Calculated properties

compound & symmetry & theory & result \\
\hline
P2S6Zn2 & #2 & r2SCAN+rVV10 & effective mass of electrons in the layer plane 0.67 m₀; electron effective mass for density of states calculations 1.6 m₀; CB effective density of states at 300 K 4.9e+19 cm⁻³; CB1–CB2 separation 0.06 eV; hole effective mass 1.1 m₀; in-plane effective mass of holes 1.1 m₀ \\
C11H15BF2 & P-1 & r2SCAN+rVV10 & elastic constant C44 6.6 GPa; elastic constant C55 13.2 GPa; elastic constant C66 8.5 GPa; elastic constant C14 -2.5 GPa; elastic constant C15 -5.8 GPa; elastic constant C16 3.6 GPa \\
ordered Hf0.5Zr0.5Nb & #35 & r2SCAN & ε″ (interband, 0.5 eV) 142; ε″ (interband, 0.75 eV) 81; ε″ (interband, 1 eV) 45; ε″ (interband, 1.25 eV) 30; ε″ (interband, 1.5 eV) 18; ε″ (interband, 2 eV) 12 \\
B2BiLuO6 & #148 & r2SCAN+SOC & SOC-induced valence-band spin splitting 0.00 meV; VB spin-splitting coefficient α 0.00 eV Å; conduction-band spin splitting 0.00 meV; spin-splitting coefficient αCB 0.00 eV Å \\